Computed values

Pd2B in Pnnm ((101) top surface, current in that plane and perpendicular to [010], single crystal with fully diffuse surfaces) was studied in r²SCAN + a Boltzmann size-effect model (remark: not checked against measurements; its bulk resistivity comes from a calculation that missed its lab check), where its square-wire resistivity at 295 K (5 nm wide) equals 56.5 μΩ cm, its square-wire resistivity at 295 K (10 nm wide) equals 34.5 μΩ cm and its square-wire resistivity at 295 K (20 nm wide) equals 23.6 μΩ cm.